Simulation summary

LuMoO4Cl in P-1, -1% biaxial strain in the (001) plane; DSH+SOC; theoretical energy gap: 5.53 eV
WZn2Ag in P4/mmm, tetragonal; r2SCAN; theoretical density: 11.68 g/cm3; mean nearest-neighbor separation: 2.704 angstrom; cell parameter a: 2.704 angstrom; unit-cell parameter c: 8.211 angstrom; mean bond length between the Zn site and its 12 nearest neighbours: 2.772 angstrom